1. ZrFeRhGa [F-43m]: LDA (remark: doubtful: it includes the strain energy of another functional's geometry) formation energy -0.60 eV per atom
2. ordered Hf0.25Zr0.75SSe [P1], neutral Se monovacancy (site 4 of 4), 24-atom cell: TASK (remark: doubtful) total magnetic moment per cell 1.93 μ_B
3. Ca2AgGa5 [P21/m], neutral C interstitial, 32-atom cell, from the pure elements: PBEsol defect formation enthalpy ΔH_f 2.69 eV
4. SrAu2AgZn2 [P-3m1], (11-20)-oriented surface, 4.5 Å film: PBEsol (remark: doubtful) electron work function 3.90 eV
5. Al7As5Sb2 [Imm2], Ge atom occupying an As lattice site (site 2 of 3), 20% Ge: r2SCAN unit cell dimension a 4.030 Å, b-axis length 29.12 Å, lattice parameter c 5.915 Å, average bond length at the dopant site (4 nearest neighbors) 2.514 Å, relative change in volume per atom 0.636 %
6. Hg2ZnTe3 [P3m1], In atom occupying a Hg lattice site (site 1 of 2), 1 in 8: r2SCAN+rVV10 substitutional energy 0.06 eV
7. CaFeSn3 [I4mm], (1 0 0)-oriented surface, 7.1 Å film: PBEsol (remark: doubtful: the cells may differ in a second way, such as a distortion that only some of them made, so their differences needn't come from the stated change) γ_surf 0.80 J/m^2
8. HfTi4N4 [I4/m], (0 0 1)-oriented surface, 6.3 Å film: r2SCAN+SOC density of states N(E) averaged over approximately E_F ± 0.2 eV 0.368 states/eV per atom
9. NaAuS [P6_3/mmc], neutral Au monovacancy, 24-atom cell, from the pure elements: r2SCAN+D3(BJ) (remark: doubtful: it includes the strain energy of another functional's geometry) defect formation enthalpy ΔH_f -0.32 eV
10. gamma-gallium(II) selenide, Fe atom occupying a Se lattice site (site 2 of 2), 1 in 14: HSE06+D3(BJ) computed HOMO-LUMO gap 0.000 eV, total magnetic moment per cell 4 μ_B, largest local magnetic moment (spin contribution) 3.318 μ_B
11. RbKAlF5 [Pmmm]: LDA computed maximum gap around the Fermi energy 6.261 eV, computed HOMO-LUMO gap 6.261 eV
12. Zn3Al5 [R-3m]: PBEsol bulk modulus B 84 GPa